Calculated properties

At the GGA-PBEsol level, Ca2MgPd2 (Immm) shows an electron-phonon resistivity at room temperature along the direction of highest conductivity of 5.79 micro-ohm cm, a maximum-to-minimum directional resistivity ratio of 1.45, a Ziman resistivity ρe-ph at T = 77 K of 1.19 micro-ohm cm, a phonon-limited temperature coefficient of resistivity α (300 K) of 0.36 % per K, a Drude scattering time τ at room temperature of 28.8 fs and a PBEsol plasma energy of 4.99 eV.